First-principles data

At the PBEsol level, Ba$_3$In$_2$O$_6$ (I4/mmm, No. 139) (-1.6% biaxial strain in the (001) plane) shows a calculated E$_g$^dir of 1.652 eV.